* α-cristobalite SiO2(101) with 4.9 single silanols per nm², reaction O-Zr(NEtMe)3* + N2H4 → O-Zr(NEtMe)2(NHNH2)* + HNEtMe (co-reactant's ligand exchange; following O-H* + Zr(NEtMe)4 → O-Zr(NEtMe)3* + HNEtMe; the grafted Zr is bonded to one O and one OH of the surface), 1.63 nm² cell: r2SCAN+rVV10 (remark: not checked against measurements) reactant E$_{ad}$ (negative for exothermic adsorption) -0.94 eV, net energy change from isolated reactants to isolated products at the most favorable site examined -0.33 eV